Computed values

Crystal, Space group, Case, Theory, Remark, Result
RbKAgP, No. 38, "Ba_Rb center, 1/8 substitution", HSE06, -, computed widest gap near the Fermi level 1.672 eV; computed gap between filled and empty levels 0.000 eV
layered LiRhO₂, -, -, HISS, -, computed widest gap near the Fermi level 4.471 eV; computed gap between filled and empty levels 4.471 eV
Ge₇S₃SeTe₃, No. 1, -, HSE06, -, computed widest gap near the Fermi level 0.235 eV; computed gap between filled and empty levels 0.235 eV
Tl3AsS3, R3m, under +1.6% of biaxial strain in the (0001) plane, LDA, -, computed widest gap near the Fermi level 0.671 eV; computed gap between filled and empty levels 0.671 eV
KBC₄N₄, No. 88, "V_K⁰ center, calculated in a cell of 40 atoms", HSE06, -, computed widest gap near the Fermi level 7.235 eV; computed gap between filled and empty levels 0.000 eV; net spin moment of the cell 1 μB; largest spin moment on one atom 0.049 μB
ZrGeSSe₃, No. 36, "Ta_Zr center, 1/6 substitution", r2SCAN+rVV10, -, computed widest gap near the Fermi level 0.358 eV; computed gap between filled and empty levels 0.090 eV
Mg₂NiO₄, No. 74, -, DD-r2SCANH, -, computed widest gap near the Fermi level 2.445 eV; computed gap between filled and empty levels 2.445 eV
AgCu₂PS₄, No. 31, "Pd_Cu center, 6.25% Pd doping", HSE06, doubtful, computed widest gap near the Fermi level 1.272 eV